| crystal | symmetry | method | result |
|---|---|---|---|
| RhPt3Cu2 | P4/mmm | DFT-r2SCAN | magnetisation 0.24 T; spin polarisation at Fermi level -6 % |
| Cs2NpO2Br4 | C2/m, no. 12 | r2SCAN+U | magnetisation 0.039 T |
| Cs2PaI2Cl4 | I4/mmm, no. 139 | r2SCAN+rVV10 | magnetisation 0.034 T |
| MnPd3Zn12 intermetallic | P4/mmm, no. 123 | DFT-r2SCAN | magnetisation 0.18 T; spin polarisation at Fermi level -11 % |
| Li4U3TiS8 | R-3m | DFT-r2SCAN | magnetisation 0.36 T; spin polarisation at Fermi level 100 % |
| Cr5Os intermetallic | P4/mmm, no. 123 | DFT-r2SCAN | magnetisation 0.26 T; spin polarisation at Fermi level 67 % |
| PuSnO (plutonium tin oxide) | P4/nmm, no. 129 | DFT-r2SCAN | magnetisation 0.91 T; spin polarisation at Fermi level 86 % |
| Np2O(PO4)2 | Cmce | DFT-r2SCAN | magnetisation 0.35 T |
| Ba2MnSbSe5 | Cmc21, no. 36 | r2SCAN+rVV10 | magnetisation 0.18 T; spin polarisation at Fermi level 95 % |
| Ba2CaSbO6 | R-3, no. 148 | DFT-r2SCAN | magnetisation 0.076 T; spin polarisation at Fermi level -100 % |
| MoP2O7 | P21/c, no. 14 | r2SCAN+U | magnetisation 0.17 T |
| K2MnSe3 | C2/c | r2SCAN+rVV10 | magnetisation 0.21 T; spin polarisation at Fermi level 96 % |
| V6O11F | C2, no. 5 | r2SCAN+U | magnetisation 0.45 T; spin polarisation at Fermi level 100 % |
| Ti2Pd3 intermetallic | C2/m, no. 12 | DFT-r2SCAN | magnetisation 0.19 T; spin polarisation at Fermi level 31 % |
| RbPu2Br5 (rubidium plutonium bromide) | I4/mcm, no. 140 | r2SCAN+U | magnetisation 0.54 T |
| HfV2Mn3 | P4/mmm | DFT-r2SCAN | magnetisation 0.42 T; spin polarisation at Fermi level 18 % |